First-principles data

r2SCAN+rVV10 run on Cr₃Si(110) [Pm3̄n]/Mo₂N(101) [I4₁/amd] interface finished: interface separation energy = 5.80 J m⁻², shortest nearest-neighbour distance across the interface = 2.01 Å, contact potential difference (CPD) = 0.57 eV
r2SCAN+rVV10 run on SrSiO₃(101̄) [C2/c]/GeTe(111) [Fm3̄m] interface finished: interface separation energy = 0.46 J m⁻², shortest nearest-neighbour distance across the interface = 1.97 Å, interface dipole barrier = -0.70 eV